{"formula": "tetragonal lanthanum tin oxide La5Sn3O", "sg": "I4/mcm", "case": "(101) slab, a half layer of La termination above Sn", "xc": "r2SCAN", "outer atoms move out from slab middle (La) [Å]": -0.39}
{"formula": "monoclinic rubidium tetrabromoaurate (RbAuBr4)", "sg": "P2_1/c", "case": "V_Br defect, Wyckoff position 4e at (0.46, 0.7, 0.33), chemical potentials fixed by the host's decomposition products", "xc": "r²SCAN+rVV10 with HSE06 band edges", "formation energy with Fermi level at valence band top (charge +1) [eV]": 0.14, "formation energy with Fermi level at valence band top (charge 0) [eV]": 1.01, "formation energy with Fermi level at valence band top (charge -1) [eV]": 3.02}
{"formula": "tetragonal La2Cu2O2TeS", "sg": "P4mm", "case": "N_Te defect, under the most favorable growth conditions for the defect", "xc": "r²SCAN with HSE06 band edges", "remark": "further charges may be stable", "formation energy with Fermi level at valence band top (charge 0) [eV]": 3.73, "formation energy with Fermi level at valence band top (charge -1) [eV]": 4.03}
{"formula": "rhombohedral magnesium cadmium sulfide MgCd4S5", "sg": "R3m", "case": "V_Cd defect, Wyckoff position 3a at (0, 0, 0.8), chemical potentials most favourable to the defect", "xc": "r²SCAN+rVV10 with HSE06 band edges", "remark": "further charges may be stable", "formation energy with Fermi level at valence band top (charge +4) [eV]": 1.56, "formation energy with Fermi level at valence band top (charge +3) [eV]": 1.50, "formation energy with Fermi level at valence band top (charge +2) [eV]": 1.39, "formation energy with Fermi level at valence band top (charge 0) [eV]": 2.60, "formation energy with Fermi level at valence band top (charge -1) [eV]": 3.29, "formation energy with Fermi level at valence band top (charge -2) [eV]": 4.56}
{"formula": "monoclinic Sr3Ge2N2", "sg": "P2_1/m", "case": "(100) slab, Ge termination above Sr", "xc": "r2SCAN", "outer atoms move out from slab middle (Ge) [Å]": -0.07}
{"formula": "tetragonal strontium magnesium molybdate (Sr2MgMoO6)", "sg": "I4/m", "case": "V_O defect, Wyck. 8h, x/a = 0.22, y/b = 0.29, z/c = 0", "xc": "DD-RSH-CAM", "remark": "further charges may be stable", "transition level above valence band (+2/+1) [eV]": 3.52, "transition level below conduction band (+2/+1) [eV]": 1.11}
{"formula": "sinoite (disilicon dinitride oxide)", "case": "(110) slab, SiN termination above O, from the bulk band edges", "xc": "r2SCAN", "electron affinity [eV]": 1.5}
{"formula": "monoclinic intermetallic Sc5Rh", "sg": "C2/m", "case": "(100) slab, Sc termination above Sc and ScRh", "xc": "r2SCAN", "moment within spheres of topmost atoms (Sc) [μB]": 0.18}
{"formula": "tetragonal Ca2Mg2GeSi", "sg": "P4mm", "case": "Li_Mg defect, under the most favorable growth conditions for the defect", "xc": "r²SCAN with HSE06 band edges", "formation energy with Fermi level at valence band top (charge 0) [eV]": 0.10, "formation energy with Fermi level at valence band top (charge -1) [eV]": 0.11}
{"formula": "trigonal magnesium zinc phosphide Mg2ZnP2", "sg": "P3m1", "case": "V_P defect, Wyckoff position 1a at (0, 0, 0.61), chemical potentials most favourable to the defect", "xc": "r²SCAN with HSE06 band edges", "remark": "further charges may be stable", "formation energy with Fermi level in mid gap [eV]": 2.07}
{"formula": "C18H20Cu2I2N2O4S2", "sg": "P-1", "xc": "r²SCAN+rVV10", "exfoliation energy without relaxing the layer [meV/Å²]": 14.9, "layer spacing in the crystal [Å]": 5.55, "shortest contact between layers [Å]": 2.34}
{"formula": "rock-salt LaS", "sg": "Fm-3m", "case": "(111) surface, ending in half a plane of La over S", "xc": "r²SCAN+rVV10", "outer atoms move out from slab middle (La) [Å]": -0.28}